Computed values

compound, symmetry, case, theory, remark, result
the gas-phase ion-pair formation e⁻ + C2H3 → CH2C⁺ + H⁻ + e⁻, -, parent molecule: vinyl radical, ωB97M-V//ωB97X-D3(BJ), not checked against measurements, thermodynamic energy threshold E_thr at 0 K 13.69 eV
"180° domain wall parallel to (10-10) in CdS (wurtzite, P6_3mc)", -, "zigzag-type domain wall, IDB* configuration, strained biaxially by +3% transverse to the polar axis", r2SCAN meta-GGA, not checked against measurements, domain wall formation energy (DWE) 79.3 mJ/m²; domain-wall motion barrier per unit wall area 121.4 mJ/m²; ΔP across the domain wall 93.6 μC/cm²
2H-tungsten diselenide, P6_3/mmc, point defect Sb(Se), DD-RSH-CAM, may be too deep; this method missed its lab check, charge-state transition level (0/−) referenced to the VBM 0.17 eV; charge-state transition level (0/−) under the CBM 1.33 eV
α-quartz silica, P3_221, "point defect Cr(Si), most favourable atomic arrangement for each defect charge", HSE06 hybrid DFT, not checked against measurements, charge-state transition level (0/−) referenced to the VBM 4.62 eV; pressure coefficient of ε(0/-1) − EV 71 meV/GPa; linear pressure coefficient of E_CBM − ε(0/-1) 34 meV/GPa